First-principles data

According to r2SCAN molecular dynamics, the recoil ejection of HfCl from the surface of reconstructed clean monoclinic HfO₂(001) after O → 2 Cl replacement at a density of 2.8 per nm² (outward-normal kick to the whole HfCl group incl. shared ligands, 5 Hf-O, 1 Hf-Cl and 1 Cl-Hf bonds to the surface, Hf 3.62 Å below the highest atom, 1.06 nm² cell, 0 K, one trajectory, 25.31 eV recoil, departing fragment = kicked atoms plus ligands that stayed on them, minus any that broke away) has a greatest force pulling the departing fragment back of 7.18 eV/Å and a Δz at F_max for the departing fragment of 0.68 Å.